DFT results

Task: estimate the rev-vdW-DF2 result for the band of the antisymmetric C-H stretch of CH3 bonded to Si (6 modes per cell) at the reacting site after the step O-H* + SiMe3(NMe2) → O-SiMe3* + HNMe2 on silicon (100)-(2×1) surface with one OH group and one hydrogen atom per dimer and the groups lined up on one side of the row (simulation cell of 1.2 nm²) (remark: the product may have lower forms).
Answer: intensity-weighted band centre (harmonic) 3005 cm⁻¹

Task: estimate the GGA-PBEsol result for the band of the twist of CH2 bonded to two C (one mode per cell) at the reacting site after the step O-H* + Si(nPr)(OMe)3 → O-Si(nPr)(OMe)2* + MeOH on amorphous SiO₂ with a surface OH density of 4.1 nm⁻² (simulation cell of 1.5 nm²) (remark: such values missed their lab check in r2SCAN+rVV10; one small patch, and a learned potential made the glass; the product may have lower forms).
Answer: harmonic frequency ω 1279 cm⁻¹